{"compound": "LaRu2In2B", "space_group": "P4/mmm", "method": "HSE06", "remark": "doubtful: it includes the strain energy of another functional's geometry", "ΔE_f [eV atom⁻¹]": -0.51}
{"compound": "Fr3RbAg4", "space_group": "Pmmm", "method": "r2SCAN+SOC", "ΔE_f [eV atom⁻¹]": 0.15}
{"compound": "MgNi6Ga", "space_group": "P4/mmm", "method": "HSE06", "ΔE_f [eV atom⁻¹]": -0.23}
{"compound": "PdNi6Au2In3", "space_group": "P3m1", "method": "PET-OMat-S (machine-learned potential)", "ΔE_f [eV atom⁻¹]": 0.00}
{"compound": "LuAu4", "space_group": "C2/m", "method": "r2SCAN", "remark": "doubtful: it includes the strain energy of another functional's geometry", "ΔE_f [eV atom⁻¹]": -0.62}
{"compound": "Sn2VTe4", "space_group": "P-1", "method": "PET-OMat-S (machine-learned potential)", "ΔE_f [eV atom⁻¹]": -0.21}
{"compound": "C6H18B3Cl6N3Pb3", "space_group": "R3c", "method": "r2SCAN+D3(BJ)", "ΔE_f [eV atom⁻¹]": -0.45}
{"compound": "SrRhO3", "space_group": "P63/mmc", "method": "HSE06", "ΔE_f [eV atom⁻¹]": -1.59}
{"compound": "BaAgCl6", "space_group": "R-3m", "method": "PET-MAD-S 1.6 (machine-learned potential)", "ΔE_f [eV atom⁻¹]": -1.23}
{"compound": "MgAl2SiO6", "space_group": "P-3m1", "method": "r2SCAN+D3(BJ)", "ΔE_f [eV atom⁻¹]": -2.96}
{"compound": "Be4MgTe5", "space_group": "I-4m2", "method": "WC", "remark": "doubtful: it includes the strain energy of another functional's geometry", "ΔE_f [eV atom⁻¹]": -0.42}
{"compound": "cubic boron arsenide", "space_group": "F-43m", "method": "PET-MAD-S 1.6 (machine-learned potential)", "ΔE_f [eV atom⁻¹]": -0.10}